Calculated properties

TiN (100), bare, reaction [C3H5O]* + Ru(tmm)(CO)3 → [C3H5O]Ru(tmm)(CO)2* + CO (Ru(tmm)(CO)3 = tricarbonyl(trimethylenemethane)ruthenium) at a full inhibitor layer of acetone (bound by acetone → C3H5O* + ½ H2; 3.4 per nm²), less one molecule per cell,, cell footprint 1.78 nm², gas pressure set to 10 Pa by transition-state theory on r²SCAN+rVV10 (remark: not checked against measurements; with estimated vibrations) → Arrhenius activation energy of the reaction from the adsorbed state at 250 °C 1.51 eV, log10 of the first-order pre-exponential factor for reaction of the adsorbed species in s⁻¹ at 250 °C 13.1, log10 of the forward rate constant from the adsorbed state (s⁻¹) at 250 °C -1.4, lg(k_rev/s⁻¹), T = 250 °C 8.4, Arrhenius activation energy for desorption of the gaseous product at 250 °C 0.35 eV, log10 of the pre-exponential factor for product desorption in s⁻¹ at 250 °C 16.1
clean Cu(111), tris(acetylacetonato)ruthenium adsorbed, 1.48 nm² supercell by transition-state theory on r²SCAN+rVV10 (remark: a lower, reacted state exists) → Arrhenius E_des for intact molecular desorption at 250 °C 1.17 eV, log10 of the frequency factor for molecular desorption in s⁻¹ at 250 °C 21.0, log10(k_des/s⁻¹) for molecular desorption at 150 °C 7.1, log10(k_des/s⁻¹) for molecular desorption at 250 °C 9.8, log10(k_des/s⁻¹) for molecular desorption at 350 °C 11.6, log10(k_des/s⁻¹) for molecular desorption at 450 °C 12.9
non-crystalline Si3N4 with 4.3 surface NH2 and 4.3 surface NH per square nanometer, reaction N-H* + Ir(MeCp)(chd) → N-Ir(chd)* + MeCpH (Ir(MeCp)(chd) = (1,3-cyclohexadiene)(methylcyclopentadienyl)iridium), cell footprint 1.16 nm², gas pressure set to 10 Pa by transition-state theory on optB88-vdW//r²SCAN+rVV10 (remark: r2SCAN+rVV10 missed its lab check on sticking probabilities; a higher saddle may lie on the way; includes a surface proton's move; its edge-sharing tetrahedra may be unusually reactive; one patch of a glass that a learned potential made; the slab has a lower form) → log10 of the net rate per site in s⁻¹ at 150 °C, for this reaction in the absence of competing ones -10.1, log10 of the net rate per site in s⁻¹ at 250 °C, for this reaction in the absence of competing ones -8.6, log10 of the net rate per site in s⁻¹ at 350 °C, for this reaction in the absence of competing ones -7.6, log10 of the net rate per site in s⁻¹ at 450 °C, for this reaction in the absence of competing ones -6.8
clean W(110), reaction Ru(tmm)(CO)3 → C7H5O3Ru* + H* (by C-H scission; Ru(tmm)(CO)3 = tricarbonyl(trimethylenemethane)ruthenium) at a full inhibitor layer of acetylacetone (enol) (bound by Hacac → C5H7O2* + ½ H2; 2.7 per nm²), cell footprint 1.48 nm², gas pressure set to 10 Pa by transition-state theory on rev-vdW-DF2//r²SCAN+rVV10 (remark: not checked against measurements; an unconfirmed saddle; the top may be a constrained point on the way into the layer; with estimated vibrations) → Arrhenius activation energy of the reaction from the adsorbed state at 250 °C 2.35 eV, log10 of the forward rate constant from the adsorbed state (s⁻¹) at 250 °C -12.3, lg(k_rev/s⁻¹), T = 250 °C 6.3, log10 of the reaction probability at 250 °C -27.2
aminated m-HfO2(001) with 3.8 bridging NH2/nm² and 3.8 bridging OH/nm², reaction N-H* + MoO2Cl2 → N-MoO2Cl* + HCl at a full inhibitor layer of aniline (bound by aniline + NH2* → C6H6N* + NH3; 3.8 per nm²), less one molecule per cell,, cell footprint 1.06 nm², gas pressure set to 10 Pa by transition-state theory on HSE06-D3(BJ)//r²SCAN+rVV10 (remark: not checked against measurements; an unconfirmed saddle; the slab has a lower form; with estimated vibrations) → Arrhenius activation energy of the reaction from the adsorbed state at 400 °C 0.96 eV, log10 of the forward rate constant from the adsorbed state (s⁻¹) at 400 °C 6.0, lg(k_rev/s⁻¹), T = 400 °C 9.0, log10 of the reaction probability at 400 °C -0.5
(2×2) oxygen-covered Ru(0001) surface (¼ ML in threefold hcp sites), MoO2Cl2 adsorbed on a full inhibitor layer of (dimethylamino)trimethylsilane (bound by SiMe3(NMe2) → SiC3H9* + C2H6N*; 1.1 per nm²), less one molecule per cell,, cell footprint 1.76 nm², gas pressure set to 10 Pa by transition-state theory on rev-vdW-DF2//r²SCAN+rVV10 (remark: not checked against measurements; with estimated vibrations) → base-10 logarithm of the equilibrium fractional coverage of the intact adsorbate at 400 °C, without reactions 0.0
amorphous SiO2 dried to 1.4 free OH per nm², with strained Si atoms exposed, reaction [C6H5N]H* + Ru(EtCp)2 → [C6H5N]Ru(EtCp)* + EtCpH (Ru(EtCp)2 = bis(ethylcyclopentadienyl)ruthenium) at a full inhibitor layer of aniline (bound by aniline → C6H6N* + H*; 1.4 per nm²), 1.45 nm² supercell by HSE06-D3(BJ)//r²SCAN+rVV10 (remark: not checked against measurements; one patch of a glass that a learned potential made; the slab has a lower form) → TS energy relative to separated reactants 2.09 eV, ETS − EIS, with the adsorbed state as initial state (IS) 3.15 eV, energy change of reaction from isolated reactants to adsorbed products 1.12 eV, overall reaction energy, separated reactants to separated products 1.99 eV
amorphous Al2O3 with 7.2 OH per nm², carrying the product of O-H* + Ru(C6H6)(chd) → O-Ru(C6H6)(chd·H)*, reaction Ru(C6H6)(chd·H)* + H2 → Ru(chd·H)(H2)* + C6H6 (with the co-reactant's H-H bond parted), 1.11 nm² cell by r²SCAN+rVV10 (remark: not checked against measurements; one patch of a glass that a learned potential made; the slab has a lower form) → overall reaction energy, separated reactants to separated products 0.62 eV